DFT results

| formula | symmetry | system | lab value | functional | result |
|---|---|---|---|---|---|
| K5AuP2 | R-3m | - | - | HSE06 | lattice constant a 5.634 Å; lattice constant c 26.61 Å; density 3.094 g/cm³; mean distance to the nearest neighbour 3.013 Å |
| L12 PdCu3 | Pm-3m | at 3 GPa | PdCu3 (L1_2 (AuCu3 type), Pm-3m) at ambient pressure: a = 3.7 Å (composition approximate) | r2SCAN | lattice constant a 3.651 Å; density 10.13 g/cm³; mean distance to the nearest neighbour 2.582 Å |